DFT results

| Crystal | Case | Theory | Remark | Result |
|---|---|---|---|---|
| clean Si(111)-2×2 with adatoms | band of the bend of SiH bonded to four Si (2 modes per cell) at the reacting site after the step SiH3CH3(g) → SiH2CH3* + H* (at an adatom and the nearest rest atom (bare Si and bare Si)), cell area 1.5 nm² | rev-vdW-DF2 | the product may have lower forms | intensity-weighted band centre (harmonic) 544 cm⁻¹ |
| α-cristobalite SiO2(101) with 4.9 single silanols per nm² | band of the N-H stretch of NH bonded to Hf and N (one mode per cell) at the reacting site after the step O-HfCl3* + N2H4 → O-HfCl2(NHNH2)* + HCl (earlier: HfCl4 binds at O-H and loses Cl as HCl), 1.6 nm² cell | r²SCAN+rVV10 | such values missed their lab check in r2SCAN+rVV10; the product may have lower forms | harmonic vibrational wavenumber ν̃ 3485 cm⁻¹; anharmonic frequency (Morse estimate) 3319 cm⁻¹; harmonic freq. (deuterated, H → D) 2554 cm⁻¹ |
| β-Si3N4(0001) with 6.0 NH2 and 6.0 NH per nm² | band of the bend of NH bonded to two Si (mixed with the antisymmetric Si-N stretch of NH bonded to two Si; the 2nd highest in wavenumber of 3 such; one mode per cell) at the reacting site after the step Mo(CO)6 → Mo(CO)5* + CO, 1.5 nm² cell | DFT-PBEsol | such values missed their lab check in r2SCAN+rVV10; the product may have lower forms | harmonic vibrational wavenumber ν̃ 1127 cm⁻¹ |